First-principles data

Crystal, Space group, Case, Method, Remark, Result
"freestanding Hf0.5Zr0.5O2 membrane with (-111) faces and 3 cation layers, derived from the monoclinic P21/c polymorph", -, "Hf and Zr in alternate planes, bare", r2SCAN on r2SCAN+rVV10 geometries, not checked against measurements, surface energy (mean of both faces) 1.20 J m-2; E_rel (reference: bulk monoclinic P21/c) 548.4 meV per cation; magnitude of the vacuum-level step across the film 0.01 eV
amorphous oxide with a metal composition of In:Ga:Zn = 5:1:6, -, "O atom (bonded to 1 In and 3 Zn; 3.69 Å from the defect) at an O vacancy holding one H (charge -1; as H on metal; the missing O was bonded to 2 In and 2 Zn; nearest metals In at 1.6 Å, In at 1.9 Å, In at 2.5 Å, Zn at 2.5 Å and Zn at 2.8 Å)", r²SCAN, "such values missed their lab check; a learned potential made the glass; it may ionize in a larger cell; metals trap two of the electrons, and in HSE06 such forms are almost never as stable as charge +1; includes a lasting rearrangement of the glass; the sign means little, as η is near 1", C_Q(¹⁷O) -1.92 MHz; quadrupolar asymmetry 0.99
α-quartz SiO2, P3_221, "C on the O site complexed with C on the Si site, charge +1, spin 1/2, about C1 symmetry, nucleus: O with 1 C at 1.28 Å and 1 Si at 1.71 Å, 2.41 Å from the atom with the most spin", HSE, -, p contribution to the site's PAW-sphere spin magnetisation 0.037 electrons
chlorine-passivated Si(100)-2×1 surface with one chlorine atom on each dimer atom, -, "etch step (*Si)2(*SiCl)Si• + COF2(g) → (*Si)2(*SiCl)SiF + COF(g) (the dangling bond taking F from COF2), 1.18 nm² cell", RPBE//r2SCAN+rVV10, not checked against measurements, reaction energy ΔEr (free reactants → free products) -0.40 eV; reaction energy before product desorption (relative to isolated reactants) -0.37 eV; E_des of the gaseous product -0.04 eV
gaseous SnCl2I2⁻, -, "doublet, anion of: dichlorodiiodotin", ωB97X-D3(BJ), -, vibrational zero-point energy 0.079 eV; harmonic wavenumber of the lowest-frequency vibration 30 cm⁻¹; highest ν_harm 326 cm⁻¹
Sb substituting for Si at the Σ9 (221)[1-10] symmetric tilt grain boundary in fluorite CoSi2, -, one solute atom per 1.27 nm², RPBE, not checked against measurements, "effect of solute on work of separation, per solute atom, Rice-Wang (positive = cohesion-enhancing, negative = embrittling), ground-state solute site on either fracture surface -1.58 eV"
clean Mo(110), -, "reaction InCp → In* + C5H5* (InCp = (cyclopentadienyl)indium), 1.12 nm² cell", rev-vdW-DF2//r2SCAN+rVV10, not checked against measurements, energy of the adsorbed products relative to the separated reactants -3.58 eV
antipolar Pbca polymorph of Hf0.5Zr0.5O2 co-substituted with yttrium (3.12% of metal sites) and gadolinium (3.12% of metal sites) and compensated by oxygen vacancies (1.56% of oxygen sites), -, "stress-free, one quasi-random Hf15Zr15YGdO63 cell", GGA-PBEsol, not checked against measurements, shortest axis of the pseudocubic unit cell 5.024 Å; intermediate pseudocubic lattice parameter 5.088 Å; longest pseudocubic axis 5.247 Å